Computed values

Calculations on Si-H bond cleavage in Si(SiH3)3-H (Si cluster model) by aqueous F⁻ (microsolvated with 1 extra H2O, 1 mol·L⁻¹ etchant, associative (via adduct)) with r2SCAN-D4/SMD//B3LYP-D4 (remark: this method missed its lab check; the change with temperature is unreliable; with so few waters the barrier may be far off) yield a log10 of the Eyring rate per bond in s⁻¹ (80 °C, 1 mol/L of etchant) of 2.0. Calculations on the reaction AlH3(N(CH3)3)* → AlH3* + N(CH3)3* on Al/Ni-terminated NiAl(110) precovered with 2.4 dmap per nm² (1.64 nm² cell, dmap: 1-dimethylamino-2-propoxide) with harmonic transition-state theory on r2SCAN+rVV10//rev-vdW-DF2 (remark: the same calculation in rev-vdW-DF2 missed its lab check on clean surfaces' barriers; the layer has a lower arrangement that the search missed; the barrier may be far too high, as the path may not begin at the reactant's lowest pose; may be too fast, as any rise to the separated fragments isn't counted) yield a log10 of the forward rate constant in s⁻¹ (200 °C) of 4.7, a log10 of the forward rate constant in s⁻¹ (300 °C) of 6.1 and a log10 of the forward rate constant in s⁻¹ (400 °C) of 7.1. With rev-vdW-DF2, we obtain for (OH2)_S in free-standing monolayer 2H-MoS2 (remark: the same atoms are lower as another defect; not checked against measurements) a formation energy when neutral (from O2 gas, H2 gas and α-S) of 0.45 eV. With LAK on r2SCAN geometries, we obtain for an O atom (bonded to 3 Ga; 3.01 Å from the defect) at interstitial H (charge -1; as a hydroxyl; nearest metals Ga at 2.3 Å, Ga at 2.3 Å, Ga at 2.4 Å, Ga at 2.5 Å and Ga at 2.9 Å) in a-Ga2O3 (remark: such values missed their lab check; a learned potential made the glass; metals trap two of the electrons; includes a lasting rearrangement of the glass) a quadrupole coupling C_Q of ¹⁷O of 5.64 MHz. Calculations on Nb diffusion via vacancies in titanium aluminum carbide Ti2AlC (P6_3/mmc, hexagonal) (substituting for Al, as a complex with a vacant Al site) with r²SCAN (remark: not checked against measurements; an upper bound; activation energies built on it missed their lab check) yield a migration barrier (within the (001) plane) of 0.72 eV and a top of the highest hop in which the guest moves (above the lowest guest-vacancy pair) of 0.65 eV. With RPBE//rev-vdW-DF2, we obtain for adsorbed Mo(C6H6)2 on Si-terminated Mo3Si(110) (remark: the same calculation in rev-vdW-DF2 missed its lab check) an adsorption energy (negative if bound) of -0.01 eV. Calculations on the band of the bend of OH bonded to Si (mixed with the Si-O stretch of OH bonded to Si; motion of the slab's own bonds; the higher in wavenumber of 2 such; 4 modes per cell) at the reacting site before the step O-SiMe3* + Al2Me6 → O-Al2Me5* + SiMe4 (earlier: SiMe3(NMe2) binds at O-H and loses NMe2 as HNMe2) on Q³ α-cristobalite SiO2(101) surface (4.9 SiOH nm⁻²) (1.6 nm² per periodic cell) with r2SCAN+rVV10 yield a share of the named motion in the band of 55 %. Calculations on the reactant complex of the gas-phase protolysis W(CH3)4(OH)2 + H2O → W(CH3)3(OH)3 + CH4 (singlet) with PW6B95-D3(BJ)//ωB97X-D3(BJ) (remark: not checked against measurements) yield an enthalpy at 298 K relative to the separated reactants of -21.8 kJ/mol. With rev-vdW-DF2, we obtain for the reaction Mo(CH2CHCH2)Cp(CO)2* → Mo(CH2CHCH2)(CO)2* + (Cp)* on Mo(321) precovered with 10.8 NH per nm² (slab cell with a surface area of 1.67 nm²) (remark: this method missed its lab check on clean surfaces' barriers; an adsorbed state may be short-lived; it may split as it lands; the path may rise further; only an estimate, as no saddle converged) an activation barrier from the adsorbed reactant of 1.91 eV. With RPBE//r2SCAN+rVV10, we obtain for the reaction YCl3* + THF(g) → YCl3(THF)* at a top Y atom (originally bonded to 5 O) on clean Y2O3(111) surface of the bixbyite phase (1.94 nm² slab cell) (remark: not checked against measurements; a state may be metastable) a reaction energy of the ligand's uptake of 0.01 eV. Calculations on the recoil ejection of F from the surface of (110) face of silicon with F at a coverage of 7.2 nm⁻² substituting for H in an original termination of one H per outermost atom (F bonded to 1 surface Si atom and 0.03 Å lower than the highest atom, initial velocity along the outward normal, 1.25 nm² supercell, T = 0 K) with r2SCAN molecular dynamics (remark: this method missed its lab check on differences between elements' cohesive energies) yield a threshold recoil energy of 7.10 eV and a ratio of the threshold recoil energy to the frozen-atom removal energy of 1.25. Calculations on an In atom (with a share of the trapped electrons; neighbours O at 2.11, 2.19 and 2.24 Å; nearest metal Ga at 2.62 Å; 1.77 Å from the defect) at an O vacancy holding one H (charge -1; as H on metal; the missing O was bonded to 2 In and 1 Ga; nearest metals Ga at 1.5 Å, In at 1.8 Å, In at 2.3 Å, Ga at 3.0 Å and Ga at 3.3 Å) in amorphous In-Ga-O with In:Ga = 1:1 with LAK on r2SCAN geometries (remark: such values missed their lab check, which had only other elements; a learned potential made the glass; it may ionize in a larger cell; metals trap two of the electrons, and in HSE06 such forms are almost never as stable as charge +1) yield a quadrupole coupling C_Q of ¹¹⁵In of -337 MHz and a field-gradient asymmetry η of 0.39.